With ωB97X-D3(BJ), we obtain for the transition state of the gas-phase abstraction Ru(Me-amd)2(CO)2 + CH3 → Ru(CH3NC(CH3)NCH2)(Me-amd)(CO)2 + CH4 (doublet path; Me-amd: N,N'-dimethylacetamidinate) a bond-breaking C···H distance of 1.26 Å, a Mayer bond order of the scissile carbon–hydrogen bond of 0.63, a C···H separation in the nascent bond of 1.49 Å and a C–H Mayer bond order (forming bond) of 0.41. Calculations on the reactant complex of the gas-phase abstraction Rh(EtCp)(CO)2 + NH2 → Rh(cyclo[C(CHCH3)CHCHCHCH])(CO)2 + NH3 (doublet) with ωB97X-D3(BJ) yield a C–H separation for the bond that undergoes scission in the reaction of 1.10 Å, a MBO(C–H) for the bond broken during the reaction of 0.93, a N–H distance (bond formed in the reaction) of 2.85 Å and a Mayer bond order for the nitrogen–hydrogen bond established in the course of the reaction of 0.00. With ωB97X-D3(BJ), we obtain for the Ga(C2H4)(C2H5)2···NH3 product complex formed by gas-phase abstraction from Ga(C2H5)3 by NH2 (total electron spin 1/2) a C–H separation for the bond that undergoes scission in the reaction of 2.44 Å, a MBO(C–H) for the bond broken during the reaction of 0.09, a N–H distance (bond formed in the reaction) of 1.02 Å and a Mayer bond order for the nitrogen–hydrogen bond established in the course of the reaction of 0.94. Calculations on the transition state of the gas-phase abstraction Cu(P(CH3)3)(acac) + CH3 → Cu(CH3C(O)CHC(CH2)O)(P(CH3)3) + CH4 (doublet path; acac: acetylacetonate) with ωB97X-D3(BJ) yield a bond-breaking C···H distance of 1.29 Å, a Mayer bond order of the scissile carbon–hydrogen bond of 0.57, a C···H separation in the nascent bond of 1.41 Å and a C–H Mayer bond order (forming bond) of 0.49.